Simulation summary

GGA-PBEsol predicts that the (100) surface of MnNi2Zn in I4/mmm (5.6 Å film) has a net magnetization of 1.2 μB per atom.
rVV10 gives Np2Ni2In in P4/mbm (remark: not the ground state) a net magnetization of 1.4 μB per atom.
GGA-PBEsol predicts that Bi₂InMgPd₈Mn₄ in No. 12 has a net magnetization of 1.1 μB per atom.
HSE12s predicts that the (10-10) TiLiRb₂Cl₆ surface in No. 164 (t_film = 6.0 Å) has a net magnetization of 0.1 μB per atom.
r2SCAN+rVV10 gives the (100) NiPt₂Fe surface in No. 119 (t_film = 5.6 Å) a net magnetization of 1.2 μB per atom.
r²SCAN predicts that TaCo4 in I4/m has a net magnetization of 1.1 μB per atom.
r²SCAN predicts that the (110) CuAgSc₄ surface in No. 123 (t_film = 4.6 Å) (remark: doubtful) has a net magnetization of 0.0 μB per atom.
GGA-PBEsol gives the (101) surface of Nb5Cr4Al in P4/mmm (12.2 Å film) a net magnetization of 0.2 μB per atom.